Simulation summary

| formula | symmetry | case | expt. | method | remark | work function [eV] |
|---|---|---|---|---|---|---|
| TiCrP | P-62m | (10-10) facet, thickness t = 22.2 Å | - | LDA | doubtful | 3.87 |
| LuSc2N3 | P-3m1 | (10-10) facet, thickness t = 8.4 Å | - | PBEsol | - | 3.67 |
| Al2GeI2 | - | Sb substituting for Ge in a sheet, 1 in 7 | - | PBE | - | 4.62 |
| In2Ga3P2As3 | Imm2 | (010) facet, thickness t = 6.1 Å | - | LDA | - | 5.00 |
| Ta2VC3 | P-3m1 | (10-10) facet, thickness t = 8.1 Å | - | PBE | - | 4.17 |
| MoS2 | - | rhenium at the molybdenum position in a sheet, 8.33% Re-doped | - | PBEsol | - | 4.15 |
| LiGeSi | R3m | (11-20) facet, thickness t = 9.7 Å | - | PBEsol+D3(BJ)+SOC | - | 4.31 |
| Co3Mn | Pm-3m | (111) facet, thickness t = 5.9 Å | - | PBEsol | doubtful | 5.28 |
| WMo2 | - | (010) slab, slab thickness ca. 9 Å, Miller indices {110} in the underlying cubic lattice, Ru substitution at the outermost Mo positions | - | vdW-DF | - | 4.57 |
| Sb2Se3 | - | neutral Sb vacancy (6-fold site) in a sheet, 30-atom cell | - | r²SCAN | - | 5.41 |
| MnBiSbTe4 | - | tin at the antimony position in a sheet, 1 out of 4 | - | LDA | doubtful | 4.69 |
| ZrTiSi2 | Pmn21 | (100) surface, 3.7 Å film | - | PBEsol | - | 4.09 |
| NaCrSSe | R3m | (11-20) facet, thickness t = 7.4 Å | - | LDA | - | 4.10 |
| rock-salt LaP | Fm-3m | (001) surface, 12.1 Å film | - | PBEsol | - | 3.51 |
| IrCoSi2 | P21 | (001) surface, 13.7 Å film | - | PW91 | - | 4.65 |
| TaWS2Se2 | Pm | sheet, 1 layer | - | PBE+D3(BJ) | doubtful | 5.47 |
| Pt2S2SeTe | P3m1 | free-standing 2D crystal, 3-layer slab | - | PBE+D3(BJ) | doubtful | 5.29 |
| VN | P63/mmc | (11-20) surface, 4.1 Å film | VN (Fm-3m): work function 3.56 eV | PBE | - | 3.90 |
| NbMo2 | P-3m1 | (10-10) facet, thickness t = 11.6 Å | - | PBEsol | - | 4.06 |
| KFe2As2 | I4/mmm | (101) facet, thickness t = 3.6 Å | - | r²SCAN | - | 4.50 |
| W5Re2 | C2/m | (110) facet, thickness t = 12.9 Å | - | PBEsol | - | 4.76 |
| NbWS2Se2 | Cm | free-standing 2D crystal, 1 ML | - | LDA | doubtful | 5.72 |
| TiCoSi | Pnma | (100) facet, thickness t = 9.1 Å | - | LDA | - | 4.94 |
| 2H-NbS2 | - | free-standing 2D crystal, 2-layer slab | - | rVV10 | - | 6.23 |